Calculated properties

Formula	Space group	Functional	Remark	Result
CdAuNaS2	#156	DFT-PBEsol	doubtful: the cell is unstable against strain in DFT	elastic constant C11 76.45 GPa; elastic constant C12 104.8 GPa; elastic constant C13 21.83 GPa; elastic constant C33 51.36 GPa; elastic constant C44 3.45 GPa
PbLi2GeSe3S	#8	DFT-r2SCAN	-	ω_max(Γ) of the simulation cell 369.5 cm^-1; enthalpy of mixing ΔH_mix from the I-42m end members Li2PbGeSe4 and Li2PbGeS4 -0.218 meV atom⁻¹